{"formula": "clean Mo(110)", "case": "band of the antisymmetric C-H stretch of CH3 bonded to In (2 modes per cell) at the reacting site after the step InMe3 → InMe2* + Me*, computational cell 1.1 nm² in area", "xc": "DFT-PBEsol", "remark": "such values missed their lab check in r2SCAN+rVV10; the product may have lower forms", "intensity-weighted mean harmonic frequency [1/cm]": 3070}
{"formula": "hexagonal La₂O₃", "case": "substitutional Y impurity at the La site, charge -1, spin 1/2, about Cs symmetry, nucleus: Y with 7 O at 2.22 to 2.95 Å, part of the defect, 5.22 Å from the atom with the most spin", "xc": "DFT-HSE06", "remark": "hardly checked against measurements for such a metal; the defect's images may have set the spin's place; the isotropic part lacks core polarization", "isotropic part of the ⁸⁹Y hyperfine tensor [MHz]": 1.35, "axial component b of the ⁸⁹Y hyperfine tensor (where A∥ = a + 2b) [MHz]": -0.85}
{"formula": "(110)-oriented MgF₂ surface", "case": "ligand transfer F* + AlCl(CH3)2 → CH3* + AlFCl(CH3), which hands CH3 to a top Mg atom (originally bonded to 5 F), periodic surface cell, 1.58 nm² in area", "xc": "ωB97M-V//r2SCAN+rVV10", "remark": "not checked against measurements; the product has a lower form", "reaction energy from the separated reactants to the separated products [eV]": 1.98, "product desorption energy [eV]": 2.67}
{"formula": "α-Ga2O3", "sg": "R-3c", "case": "Cl on O's site, charge +1", "xc": "r2SCAN + T-matrix", "remark": "not checked against measurements; the defect's scattering is probably a little low; a charged defect's resonance can depend on the cell's size", "lowest resonance frequency in phonon scattering from the phase shifts, including broad resonances [THz]": 3.4}
{"formula": "rutile TiO₂", "case": "substitutional Ni impurity at the Ti site, total magnetization (μB): 1 for q = -1, 2 for q = -2", "xc": "HISS", "remark": "depends on the cell's size; such values missed their lab check", "vertical emission energy for radiative electron capture at charge state -1 [eV]": 1.71}
{"formula": "gas-phase dissociation TeCl(OtBu)⁻ → TeCl⁻ + OtBu", "xc": "ωB97M-V//ωB97X-D3(BJ)", "remark": "not checked against measurements", "dissociation energy (T = 0 K) [eV]": 1.90}
{"formula": "V₂AlC", "sg": "P6₃/mmc, no. 194", "case": "V_C–B complex", "xc": "PBEsol on rescaled r2SCAN geometries", "remark": "not checked against measurements", "log₁₀(N_vac/N_host) for a trapped B fraction of 0.5 at T = 100 °C": -48.7, "log₁₀(N_vac/N_host) for a trapped B fraction of 0.5 at T = 400 °C": -26.8, "log₁₀(N_vac/N_host) for a trapped B fraction of 0.5 at T = 800 °C": -16.7}
{"formula": "fluorinated monoclinic ZrO₂(1̄11) surface at a F coverage of 18.0 nm⁻²", "case": "reaction Zr(CH3)3* + F* → Zr vacancy + ZrF(CH3)3(g) at a top Zr atom (originally bonded to 6 F; already out on the surface, 6.4 Å from its lattice site), rebuilt surface, 1.33 nm² simulation cell", "xc": "rev-vdW-DF2//r2SCAN+rVV10", "remark": "not checked against measurements; the last uptake includes an O atom's return to its site; the surface has many rebuilt forms, and lower ones may exist; the surface is metastable, as it has a lower form", "E_des(etch product) [eV]": 1.86}
{"formula": "otherwise H-passivated Si(001)-2×1 surface", "case": "reaction In(CH3)3(g) → In(CH3)2* + CH3* (dissociative adsorption) at neighbouring atoms of two dimers in one row (bare Si and bare Si), slab model with a 2.36 nm² lateral cell", "xc": "r2SCAN+rVV10", "zero-point energy correction to the reaction energy from the separated reactants to the product [eV]": 0.06}
{"formula": "amorphous gallium zinc oxide with an atomic Ga:Zn ratio of 5:1", "case": "12 Zn atoms, defect-free, melt-quenched sample 5", "xc": "LAK on r2SCAN geometries", "remark": "such values missed their lab check; a learned potential made the glass", "mean absolute ⁶⁷Zn NQCC (C_Q) over all Zn nuclei [MHz]": 18.1, "mean absolute value of C_Q (e²qQ/h) for ⁶⁷Zn in the 10 ZnO4 polyhedra [MHz]": 18.3}
{"formula": "SiC", "sg": "F4̄3m, no. 216", "case": "C-site Si in the core of the 90° C-core Shockley partial, Burgers vector 1/6⟨112⟩, line along ⟨110⟩, glide plane (111), core structure: glide set, with the double-period reconstruction, one defect per 12.3 Å of line", "xc": "DFT-r2SCAN", "remark": "not checked against measurements", "charge transition level ε(+1/0) in the bulk, relative to the VBM [eV]": 0.12}
{"formula": "monoclinic HfO₂", "sg": "P2₁/c, no. 14", "case": "complex of a substitutional Si impurity at the Hf site and a substitutional Si impurity at the Hf site, charge -1, spin 1/2, about C1 symmetry, nucleus: Hf with 7 O at 2.04 to 2.23 Å, 3.46 Å from the atom with the most spin", "xc": "r2SCAN on HSE06 geometries", "remark": "this charge is never the stable one; the isotropic part lacks core polarization", "¹⁷⁷Hf Fermi contact hyperfine interaction [MHz]": 11.1, "¹⁷⁷Hf anisotropic hyperfine parameter b (A∥ = a + 2b) [MHz]": 0.76}